Simulation summary

[r²SCAN] K2Np(PO4)2 (P-3): DOS effective mass md* of the conduction band = 23 m_0, 300 K effective density of conduction-band states NC = 2.8e+21 cm⁻³, energy difference from the first conduction band to the next with the same spin = 0.07 eV, hole eff. mass = 43 m_0, hole density-of-states effective mass = 24 m_0, 300 K effective density of valence-band states NV = 3e+21 cm⁻³